Computed values

rev-vdW-DF2 on r2SCAN+rVV10 geometries run on HfO2 glass, one triplet O2 molecule, at one supercell's bottleneck, with a closest O–O contact of 2.11 Å and its centre 1.52 Å from the nearest atom of the empty host (remark: not checked against measurements; a learned potential made the glass; bonds of the glass change; the search can miss sites where the gas takes an electron or reacts; for the intact gas, which may also react with the glass; the gas only turns or shifts at the saddle; the gas is partly an ion, which semilocal DFT favours; some of the gas's spin passes to the glass; a lower path may be missing) finished: permeation barrier (highest point on the lowest-barrier path through the glass, relative to the free gas) = 3.60 eV, energy barrier for diffusion along the easiest path through the glass (highest point minus lowest-energy site) = 1.57 eV
one-shot HSE06 on r2SCAN+rVV10 orbitals and geometries run on freestanding (100)-oriented ZrO2 thin film 6 cation layers thick, cut from the ferroelectric orthorhombic Pca2_1 phase, polar axis [001], bare (1×2) slab, 1 Mg on Zr sites and 1 oxygen vacancy per 51 Å², dopants in the topmost cation layer (remark: not checked against measurements; the doped film is only metastable) finished: energy of solution of Mg from B1 MgO, releasing monoclinic ZrO2 = 0.191 eV per Mg
LAK on r2SCAN geometries run on amorphous indium-gallium oxide (1:1 In:Ga), O atom (bonded to 2 In and 1 Ga; 3.55 Å from the defect) at an O vacancy holding one H (charge +1; as H on metal; the missing O was bonded to 1 In and 2 Ga; nearest metals Ga at 1.9 Å, In at 2.2 Å, Ga at 2.4 Å, Ga at 2.9 Å and Ga at 3.5 Å) (remark: such values missed their lab check; a learned potential made the glass) finished: ¹⁷O quadrupolar coupling constant C_Q = 3.97 MHz
DFT-r2SCAN run on amorphous In-Ga-Zn oxide (In:Ga:Zn = 3:1:1), O atom (bonded to 3 In and 1 Ga; 3.28 Å from the defect) at interstitial H (charge -1; as H on metal; nearest metals In at 1.9 Å, In at 2.0 Å, Zn at 2.7 Å, Ga at 2.9 Å and In at 3.4 Å) (remark: not checked against measurements; a learned potential made the glass; usually not the lowest form at this charge; without the cell's charged background, about 0.2 eV higher per unit of positive charge; with the core hole its sign may differ) finished: initial-state contribution to the O 1s binding energy shift from the average over O atoms in the defect-free film = 0.18 eV, ΔE_B(O 1s, initial state) with respect to the same site in the defect-free cell = -0.03 eV
ωB97M-V/SMD//B3LYP-D4 run on reaction of H2O with Sn(OH)3(OSnF3) in water to give SnF3(OH) and Sn(OH)4, 1 molar in pure water, molecules treated as undissociated, explicit solvent omitted (remark: checked against only a few measurements) finished: reaction free energy at 25 °C = -9.1 kJ/mol, ΔE_rxn (electronic) = 14.5 kJ/mol
r2SCAN+rVV10 run on surface-hydroxylated m-ZrO2(-111) (4.5 OH_br/nm²), C atom (bonded to 2 H and 2 C) of intact adsorbed (3-aminopropyl)triethoxysilane, adsorbate coverage of 0.75 per nm² (remark: a bond of the surface opens) finished: C-H bond length (min) = 1.09 angstrom, maximum C–H bond length = 1.10 angstrom, shortest C–C bond length = 1.52 angstrom, max. C-C bond distance = 1.53 angstrom, height relative to the topmost heavy atom of the surface before adsorption = 3.3 angstrom
ωB97M-V/C-PCM//B3LYP-D4 run on the aqueous oxidation of the Si-Si bond of Si(SiH3)F2-SiH3 (a cluster model of silicon) by HO2⁻, 1 further explicit water, etchant at 1 mol/L, an alternative to the lowest path found, multistep oxidation (remark: this method missed its lab check; rough, as a constrained structure stands in for a saddle; with so few waters the barrier may be far off) finished: ΔG‡ at 25 °C (maximum rise in G from the reactants or any prior minimum) = 30.3 kJ/mol
harmonic transition-state theory on rev-vdW-DF2 run on CH3CCHC(CH3)O(ads) → CH3CCHCCH3(ads) + O(ads) on Al-terminated NiAl(100) (remark: this method missed its lab check on barriers; a lower path, on which other bonds change too, may exist) finished: log10 k_fwd (s⁻¹) at 200 °C = 8.7, log10 k_fwd (s⁻¹) at 300 °C = 9.5, log10 k_fwd (s⁻¹) at 400 °C = 10.0, base-10 logarithm of the per-site reverse rate constant in s⁻¹ at 300 °C and unit coverages = -2.6
PBEsol with a finer k-mesh on r2SCAN+rVV10 geometries run on a shorted capacitor of polar (Pca21) Hf0.5Zr0.5O2 (111) between Ir(111) electrodes, 6 cation planes thick, ordered alloy, fcc Ir strained to fit the film, abrupt single-domain model, polarization counted from cubic fluorite, with 1 O added for each outermost cation at its top interface, at the bottom electrode (remark: the same calculation in r2SCAN+rVV10 missed its lab check; includes any change in the interface's bonding) finished: change in the interfacial barrier E_C − E_F on ferroelectric switching (P away from minus toward the electrode) = -0.12 eV
DFT-PBEsol run on lone Al ad-atom on Re(0001) (remark: the same calculation in r2SCAN+rVV10 missed its lab check on metal adatoms) finished: adsorption energy relative to the free atom (negative = bound) = -4.240 eV
LC-ωPBE run on Ga dangling bond (two Sb and one O neighbours) near the interface of Al2O3 on Ga-terminated GaSb(001), 0.2 Å into the GaSb from interface 1, the upper cation-terminated (001) face of GaSb against Al2O3, total charge 0, reaction: Ga• + HF → Ga-F + H (remark: one path at one site in one model; the released atom ends up bonded, not free; an end point may not be fully relaxed; the climb out of an intermediate well exceeds this barrier; more than one step, with one saddle converged; the products have a lower arrangement; not checked against measurements) finished: barrier height for the reverse reaction = 1.30 eV
rev-vdW-DF2 run on CH4 adsorbed on Ru(10-15) precovered with 7.4 CH3 per nm², 1.35 nm² cell finished: sum of net atomic Bader charges over the adsorbate = -0.01 e, work function change upon adsorption, ΔΦ = -0.03 eV, highest harmonic vibrational frequency of the adsorbate = 3054 cm⁻¹
rev-vdW-DF2//r2SCAN+rVV10 run on bare wurtzite ZnO(10-10), reaction NH3 → NH2* + H* (dissociative adsorption), 1.34 nm² surface cell (remark: r2SCAN+rVV10 missed its lab check on barriers) finished: E_a (from the adsorbed state) = 0.89 eV, ΔE‡ relative to separated reactants = -0.48 eV, backward energy barrier = 0.07 eV
ωB97M-V//r2SCAN+rVV10 run on BCl3/α-Al2O3(1-102), hydroxylated (terminal OH: 4.1 nm⁻², bridging OH: 4.1 nm⁻²), 0.82 intact molecules per nm² (remark: not checked against measurements) finished: adsorption energy E_ads (negative = exothermic) = -1.96 eV
LAK on r2SCAN geometries run on amorphous indium-gallium oxide (2:1 In:Ga), In atom (with a share of the trapped electrons; neighbours O at 2.05, 2.13, 2.14 and 2.35 Å; nearest metal Ga at 3.27 Å; 1.92 Å from the defect) at an O vacancy (charge 0; the missing O was bonded to 2 In and 1 Ga; nearest metals In at 1.9 Å, In at 2.1 Å, Ga at 2.2 Å, In at 3.6 Å and In at 3.6 Å) (remark: such values missed their lab check, which had only other elements; a learned potential made the glass; it may ionize in a larger cell) finished: ¹¹⁵In quadrupolar coupling constant C_Q = -107 MHz, quadrupolar asymmetry = 0.30
RPBE run on Ru incorporated on the Si sublattice where Si-terminated CoSi2(111) meets β-Si3N4(0001) in a coincidence lattice, areal solute density 1/0.49 nm⁻², commensurate 4:1 surface cells, θ = 0°, ε(Si3N4) = -1.2%, -1.2% (remark: the same calculation in r2SCAN missed its lab check; an idealized interface, with no sites tried inside the Si3N4; depends on the coverage, as the cell is narrow; the fracture surfaces are metastable) finished: Rice-Wang change in cleavage work per impurity atom (negative when embrittling), impurity left on the CoSi2 side of the cleaved interface = -0.41 eV
rev-vdW-DF2 run on B/Rh(100) adlayer system with atomic B, 1.16 nm² surface supercell (remark: the surface itself rearranges; lies above a mixture of thinner and denser layers in rev-vdW-DF2) finished: Φ(θ = 10.3 nm⁻²) = 5.53 eV, average Bader charge per adsorbate at a coverage of 10.3 nm⁻² = 0.26 e
LAK on r2SCAN geometries run on amorphous In-Ga-Zn oxide (In:Ga:Zn = 2:3:1), Ga atom (bonded to 4 O; to 5 O without the defect; 2.63 Å from the defect) at an O vacancy with one H 2.9 Å away (charge -1; as H on metal; the missing O was bonded to 2 In and 2 Ga; the metals nearest to the vacant site are Zn at 0.9 Å, In at 2.2 Å, In at 2.4 Å, Ga at 2.6 Å and Zn at 3.4 Å) (remark: such values missed their lab check; a learned potential made the glass; metals trap two of the electrons, and in HSE06 such forms are almost never as stable as charge +1) finished: nuclear quadrupole coupling constant C_Q of ⁷¹Ga = 21.4 MHz
rev-vdW-DF2 run on dissociation of adsorbed CH3CHCH2 into adsorbed CH2CHCH2 and adsorbed H on the Si-terminated (011) surface of PtSi (b < a < c setting) precovered with 15.8 Si per nm², 1.58 nm² surface supercell (remark: the barrier may be too high, as the path starts above the reactants' lowest state; the surface itself rearranges; the search may have missed a lower arrangement of the layer) finished: C-H bond length in the transition state (breaking bond) = 1.35 angstrom, rigid-slab imaginary frequency at the first-order saddle point, given as a positive number = 785 cm⁻¹, total net Bader charge of the adsorbed species in the TS geometry = -0.58 e, ZPE(TS) − ZPE(reactant state) = -0.19 eV
r2SCAN+rVV10 run on clean W(110), surface W atom (bonded to 10 W, and to Cl and Sn of the adsorbate; 0.1 Å above the adsorbate-free surface's top heavy atom; one of 2 alike) beside reacted SnCl4 (split into Sn (on W) and 4 × Cl (on W)), adsorbate coverage of 0.88 per nm² (remark: other products may be lower) finished: shortest W–W bond length = 2.66 angstrom, max. W-W bond distance = 3.27 angstrom, surface–adsorbate W–Cl bond length = 2.65 angstrom, surface–adsorbate W–Sn bond length = 2.83 angstrom
DFT-r2SCAN run on GaAs (space group F-43m), Si on Ga's site at the Ga core of the Frank partial of vacancy type, Burgers vector 1/3⟨111⟩, line along ⟨110⟩, fault plane (111), lowest core structure found, one defect per 16.0 Å of line (remark: this method missed its lab check in Si; includes the potential of a charged line, which depends on the cell) finished: dislocation binding energy for a Fermi level 0.09 eV above the valence band maximum, positive if attractive = 0.54 eV, dislocation binding energy for a Fermi level 0.85 eV above the valence band maximum, positive if attractive = 0.93 eV
r2SCAN-D4/SMD//B3LYP-D4 run on the aqueous cleavage of the Si-H bond of Si(SiH3)(SnH3)(OH)-H (a cluster model of SiGeSn) by HF2⁻, 3 further explicit waters, etchant at 1 mol/L, associative path (remark: this method missed its lab check) finished: ΔG‡ at 25 °C (maximum rise in G from the reactants or any prior minimum) = 51.3 kJ/mol, log10 k (Eyring, per bond, k in s⁻¹, 25 °C, 1 M etchant) = 3.8
B3LYP-D4/C-PCM run on wet-etch reaction in which aqueous NH2O⁻ breaks the Si-Si bond of silicon modeled as a Si(SiH3)3-SiH3 cluster, 3 additional explicit water molecules, 1 M etchant, associative mechanism (remark: this method missed its lab check) finished: Gibbs free energy increase at 25 °C between the two points that define the ωB97M-V barrier = 97.1 kJ/mol
HSE06 on r2SCAN geometries run on amorphous In-Ga-Zn oxide (In:Ga:Zn = 1:1:2), Zn atom (bonded to 4 O; 2.41 Å from the defect) at an O vacancy with one H 2.4 Å away (charge -1; as H on metal; the missing O was bonded to 1 In, 1 Ga and 2 Zn; the metals nearest to the vacant site are Zn at 1.5 Å, Zn at 1.6 Å, In at 2.0 Å, Ga at 3.0 Å and Ga at 3.6 Å) (remark: such values missed their lab check; a learned potential made the glass; it may ionize in a larger cell; metals trap two of the electrons, and in HSE06 such forms are almost never as stable as charge +1; includes a lasting rearrangement of the glass) finished: ⁶⁷Zn quadrupolar coupling constant C_Q = -21.0 MHz
harmonic transition-state theory on r2SCAN+rVV10//rev-vdW-DF2 run on bond-breaking step that turns adsorbed Al(CH3)3F into adsorbed Al(CH3)3 plus fluorine adatom on Al/Ru-terminated RuAl(110) (remark: the same calculation in rev-vdW-DF2 missed its lab check on barriers; a bond is so stretched that an adsorbate may be little more than its pieces; only an estimate, as no saddle converged; the slab's lower magnetic state isn't used) finished: log10 k_fwd (s⁻¹) at 200 °C = 9.9, log10 k_fwd (s⁻¹) at 300 °C = 10.4, log10 k_fwd (s⁻¹) at 400 °C = 10.7
RPBE//rev-vdW-DF2 run on MoO2I2 adsorbed on Mo(321) precovered with 10.8 H per nm², 1.11 nm² cell (remark: the same calculation in rev-vdW-DF2 missed its lab check on clean surfaces; the layer rearranges into a higher form than its reference, and a lower one may exist; it may split as it lands) finished: E_ads (negative if bound) = -2.70 eV, weakening of adsorption relative to the clean surface (positive if weaker) = 2.11 eV
DFT-r2SCAN run on AlMo3 (space group Pm-3n), Mo-site Si, chemical potentials bounded by the elemental phases or spontaneous vacancy formation, competing compounds not considered (remark: not checked against measurements) finished: defect formation energy of dissolved Si, Mo-rich chemical potentials, bulk Si reference = 1.08 eV, defect formation energy of dissolved Si, Al-rich chemical potentials, bulk Si reference = 0.74 eV
LAK on r2SCAN geometries run on amorphous InGaZnO_x (In/Ga/Zn molar ratio 1/4/1), Ga atom (bonded to 5 O; 2.55 Å from the defect) at interstitial H (charge +1; as a hydroxyl; nearest metals Zn at 2.5 Å, Ga at 2.6 Å, In at 2.6 Å, Ga at 2.8 Å and Ga at 2.8 Å) (remark: such values missed their lab check; a learned potential made the glass; includes a lasting rearrangement of the glass) finished: nuclear quadrupole coupling constant C_Q of ⁷¹Ga = 25.5 MHz
r2SCAN+rVV10 run on wurtzite ZnO doped with 41.7% Ca on the cation sites, stress-free, single Zn28Ca20O48 special quasirandom structure, lowest-barrier path found without constraints for polarization reversal in 48 formula units (remark: not checked against measurements) finished: polarisation switching barrier = 15.9 meV per formula unit
r2SCAN on HSE06 geometries run on wurtzite AlN (space group P63mc), H interstitial complexed with Al-site Mg, charge +1, spin 1/2, about Cs symmetry, nucleus: Mg with 4 N at 1.98 to 2.23 Å, part of the defect, 2.23 Å from the atom with the most spin (remark: the isotropic part lacks core polarization) finished: ²⁵Mg Fermi contact term a_iso = 7.59 MHz, ²⁵Mg axial hyperfine parameter b (A∥ = a + 2b) = -1.50 MHz
PBEsol ΔSCF on r2SCAN+rVV10 geometries run on α-cristobalite SiO2(101) with 4.9 single silanols per nm², Ga atom (in a molecule with no bond to the surface; bonded to C) of intact adsorbed GaMe, coverage 0.61 per nm² (remark: not checked against measurements; at best metastable, as a reacted form is lower) finished: core-level Ga 2p3/2 binding-energy shift (relative to Ga bonded to C in gaseous GaMe) = -1.67 eV
DD-PBE0 on HSE06 geometries run on ordered Hf0.5Zr0.5O2 (space group Pc), vacant O site complexed with Hf-site Sr, polar orthorhombic phase, Hf and Zr in alternate (001) planes, charge -1, spin 1/2, on the O site with 2 Hf and 1 Zr at a mean 2.11 Å, about C1 symmetry, nucleus: O with 2 Hf at 2.09 to 2.33 Å and 2 Zr at 2.16 to 2.24 Å, 2.24 Å from the atom with the most spin (remark: the sign means little, as η is near 1) finished: e²qQ/h for ¹⁷O = -0.99 MHz